Calculated properties

C4MoV4 in I4/m was studied in PET-MAD-S 1.6 (machine-learned potential), where its elastic constant C11 equals -92.11 GPa, its elastic constant C12 equals -377.0 GPa, its elastic constant C13 equals 53.16 GPa, its elastic constant C33 equals 431.1 GPa and its elastic constant C44 equals 100.8 GPa. Within PET-OMat-S+D3(BJ) (machine-learned potential), MgTe in R-3m (uniaxially strained by +2% along [11-20], zero transverse strain) is found to have a strain-induced change in total energy of 2.047 meV per atom and a uniaxial normal stress (compression negative) of 1.006 GPa.